Computed values

Ge3N4 (P31c), -2% biaxial strain in the (0001) plane / TASK / calculated smallest direct gap: 4.006 eV
O4 Si1 Sn1 (Cmmm, No. 65), -1.6% uniaxial strain along [100] / PBE0@PBE / calculated smallest direct gap: 4.917 eV